Na3AuS2 (space group R-3c), Zn atom occupying an Au lattice site, 1 of 4 replaced; GGA-PBEsol; substitutional energy 1.5 eV
Hf2TiCN2 (space group P3m1), F atom occupying a C lattice site, 1 of 4 replaced; PET-MAD-S 1.6 (machine-learned potential); substitutional energy -1.3 eV
TaNb2Co3 (space group P4/mmm), Zr atom occupying a Nb lattice site, 1 of 8 replaced; GGA-PBEsol; substitutional energy -0.4 eV
CuO (space group P42/mmc), N substituting for O, 1 in 16; GGA-PBEsol; substitutional energy 2.5 eV
Hg3S2Te (space group C2), Br atom occupying a S lattice site, 1 of 8 replaced; r2SCAN+D4 (remark: doubtful: it includes the strain energy of another functional's geometry); substitutional energy 0.4 eV
VSe2, Sb atom occupying a vanadium lattice site in a sheet, in-plane ε_xx = ε_yy = +1.6%, 1/12 substitution; DFT-LDA (remark: not the ground state; doubtful: it includes the strain energy of another functional's geometry); substitutional energy 2.5 eV
Y2CdS4 (space group I41/amd), Tl atom occupying a Cd lattice site, 1 of 4 replaced; r²SCAN; substitutional energy 1.4 eV
Al2NP (space group C222), O atom occupying a P lattice site, 1 in every 8, with +0.8% equibiaxial strain parallel to (110) in the ordered crystal's frame; PBE+D3(BJ) (remark: doubtful: it includes the strain energy of another functional's geometry); substitutional energy -3.5 eV